formula	symmetry	theory	remark	result
SnSi5	C2/m	DFT (r2SCAN)	-	direction-averaged hole mass m_h (harmonic mean) 0.191 mₑ
SiPtO4	P2/m	r2SCAN-L	-	direction-averaged hole mass m_h (harmonic mean) 1.302 mₑ
Li2ZnSiS4	I-42m	vdW-DF2	-	direction-averaged hole mass m_h (harmonic mean) 1.401 mₑ; arithmetic mean of the Voigt and Reuss shear moduli 23.91 GPa; Hill-averaged Young's modulus 61.00 GPa; elastic modulus C11 69.77 GPa; elastic modulus C12 41.35 GPa
BaCdO2 (barium cadmium oxide)	P3_121	DFT (r2SCAN)	doubtful	direction-averaged hole mass m_h (harmonic mean) 4.020 mₑ